First-principles data

r2SCAN on r2SCAN+rVV10 geometries run on dried amorphous SiO2 surface with strained, exposed Si and a free OH density of 1.4 nm⁻², C atom (bonded to H, O and 2 C) of intact adsorbed iPrOH, coverage 0.69 per nm² (remark: one small patch, and a learned potential made the glass; the surface is metastable, as it has a lower form; at best metastable, as a reacted form is lower) finished: Bader atomic charge q(C) in the electronic ground state = 0.37 e, Bader charge on core-ionised C, counting the hole's positive charge = -0.60 e, number of electrons gained by the adsorbate on core-hole formation from Bader analysis, which overestimates the charge transfer = 0.11